DFT results

| Formula | Symmetry | System | Theory | Result |
|---|---|---|---|---|
| ZrTiGe₂Si₂ | C2, no. 5 | Al_Si (10-fold site), 8.33% Al-doped | r2SCAN meta-GGA | electronic density of states near the Fermi level (within about 0.4 eV) 0.341 states/eV per atom |
| PdSe2 | Pbca | neutral Se interstitial, 24-atom cell | r2SCAN meta-GGA | electronic density of states near the Fermi level (within about 0.4 eV) 0.501 states/eV per atom |
| Pt3PdGe2Si2 | Pm | - | r2SCAN meta-GGA | electronic density of states near the Fermi level (within about 0.4 eV) 0.255 states/eV per atom |
| Ta₂NbSi₆ | C222, no. 21 | neutral Ta_Nb, 36-atom host supercell | WC | electronic density of states near the Fermi level (within about 0.4 eV) 0.311 states/eV per atom |
| LaNiBN | P4/nmm, no. 129 | - | DFT (PBE) | electronic density of states near the Fermi level (within about 0.4 eV) 0.428 states/eV per atom |
| PtSeTe | P3m1, no. 156 | neutral Se_Te, 27-atom host supercell | DFT (PBE) | electronic density of states near the Fermi level (within about 0.4 eV) 0.321 states/eV per atom |
| SnGe5Si2 | R3m | - | DFT-LDA | electronic density of states near the Fermi level (within about 0.4 eV) 0.042 states/eV per atom |
| CaF2-type NiSi₂ | - | Sn_Si, 1 in every 16 substituted | SCAN | electronic density of states near the Fermi level (within about 0.4 eV) 0.282 states/eV per atom |
| Au₄Pb₂As₃Sb | Cm, no. 8 | - | DFT (PBE) | electronic density of states near the Fermi level (within about 0.4 eV) 0.415 states/eV per atom |
| Ru₅Pt | Pmmn, no. 59 | - | DFT (PBEsol) | electronic density of states near the Fermi level (within about 0.4 eV) 0.925 states/eV per atom; polycrystalline shear modulus in the Voigt-Reuss-Hill approximation 178.0 GPa; Young's modulus E in the Hill approximation 454.5 GPa; ν_VRH 0.277; longitudinal sound speed in the polycrystalline material 6.357 km s⁻¹; vt (polycrystal) 3.531 km s⁻¹ |
| IrPt₂Ni₅Si₄ | P3m1, no. 156 | - | DFT (PBE) | electronic density of states near the Fermi level (within about 0.4 eV) 0.465 states/eV per atom |
| Cs3K | Fm-3m | - | r2SCAN meta-GGA | electronic density of states near the Fermi level (within about 0.4 eV) 1.025 states/eV per atom; mixing enthalpy (reference states: Cs and K, both in space group Im3̄m) 2.393 meV atom⁻¹ |